[r²SCAN] InGaZnO₄ (amorphous), Ga atom (bonded to 4 O; 3.52 Å from the defect) at interstitial H (charge +1; as a hydroxyl; nearest metals Zn at 2.5 Å, Ga at 2.5 Å, In at 2.6 Å, In at 3.4 Å and In at 3.4 Å) (remark: such values missed their lab check; a learned potential made the glass): C_Q (e²qQ/h) of ⁷¹Ga = -11.5 MHz, electric-field-gradient (EFG) asymmetry η = 0.42